Computed values

Crystal  Symmetry  System  Functional  Remark  Energy of the highest saddle above the substitutional guest [eV]
titanium (Ti)  P6₃/mmc, no. 194  Liᵢ migration  RPBE on r2SCAN geometries  the same calculation in r2SCAN missed its lab check; a lower path may be missing  2.02